Calculated properties

| Crystal | Space group | Theory | Result | experiment |
|---|---|---|---|---|
| Cs5FeO4 | No. 14 | r2SCAN+U+rVV10 | average Bader volume of Cs 34.3 Å^3; average Bader volume of Fe 9.7 Å^3; average Bader volume of O 17.9 Å^3 | - |
| FeRu4Ga3 | No. 139 | DFT (r2SCAN) | magnetic moment per atom 0.00 μ_B/atom | - |
| Na2LaYF8 | No. 119 | DFT (r2SCAN) | electric field gradient V_zz at La -3.47 ×10²¹ V/m²; La-site field-gradient asymmetry parameter 0.00; La quadrupolar coupling constant C_Q (absolute value) 17.3 MHz; La NQR frequency ν_NQR (highest line) 3.71 MHz; electric field gradient V_zz at Y -0.27 ×10²¹ V/m²; Y-site field-gradient asymmetry parameter 0.00 | - |
| (O2)BiF6 | No. 2 | r2SCAN+rVV10 | elastic stiffness constant C44 11.5 GPa; elastic stiffness constant C55 10.4 GPa; elastic stiffness constant C66 10.9 GPa; elastic stiffness constant C14 -3.3 GPa; elastic stiffness constant C15 -1.5 GPa; elastic stiffness constant C16 4.0 GPa | - |
| Ga7Sn | No. 225 | DFT (r2SCAN) | bare intraband plasma frequency ħω_p 11.19 eV; lowest plasmon energy 13.53 eV; Q_LSP (−ε′/ε″) at 633 nm 2.5; solar absorptance at zero transmittance 8 %; light transmittance τ_v of a 10 nm layer 9 %; average interband ε₂ between 800 and 2500 nm 40 | - |
| CaPd3B | No. 11 | DFT (r2SCAN) | Ca 3d partial density of states at the Fermi level per eV per Ca atom 0.13; Pd 4d partial density of states at the Fermi level per eV per Pd atom 0.13; B 2p partial density of states at the Fermi level per eV per B atom 0.33 | - |
| Ba2AgAl4Ge3 | No. 115 | DFT (r2SCAN) | dip position in the reflection spectrum 630 nm; reflectivity at the dip 51 % | - |
| Ba6YCu3O11 | No. 8 | DFT (r2SCAN) | calculated bandgap 0.21 eV | - |
| CuO (copper monoxide) | No. 87 | DFT (r2SCAN) | enthalpy of formation -0.69 eV atom⁻¹ | CuO (tenorite, C2/c): formation enthalpy -157.3 kJ/mol (298 K) |
| Mg5Al2 | Ibam | DFT (r2SCAN) | electric field gradient V_zz at Al -0.54 ×10²¹ V/m²; Al-site field-gradient asymmetry parameter 0.07; Al quadrupolar coupling constant C_Q (absolute value) 1.90 MHz; Al NQR frequency ν_NQR (highest line) 0.569 MHz | - |
| C5H9NO3S | P-1 | r2SCAN+rVV10 | Bader partial charge averaged over C sites 0.50 e; Bader partial charge averaged over H sites 0.12 e; Bader partial charge averaged over O sites -1.04 e; Bader partial charge averaged over N sites -0.62 e; Bader partial charge averaged over S sites 0.18 e | - |
| Ca2IrC | No. 123 | DFT (r2SCAN) | ρλ figure of merit along the worst transport axis 55.9 ×10⁻¹⁶ Ω m²; spin polarization of the current 12 % | - |